Formula & System & Functional & Titanium–fluorine distance for the bond that the reaction cleaves [angstrom] & Bond order (Mayer) of the Ti–F bond broken on going from reactants to products & Hydrogen–oxygen distance for the bond that the reaction cleaves [angstrom] & Bond order (Mayer) of the H–O bond broken on going from reactants to products & Distance between the Ti and O atoms that become bonded in the reaction [angstrom] & Bond order (Mayer) of the Ti–O bond formed on going from reactants to products \\
\hline
gas-phase adduct of Ti(CH₃O)₂F₂ with CH₃OH preceding protonolysis to Ti(CH₃O)₃F and HF & singlet & ωB97X-D3(BJ) & 1.81 & 0.83 & 0.97 & 0.95 & 2.26 & 0.29 \\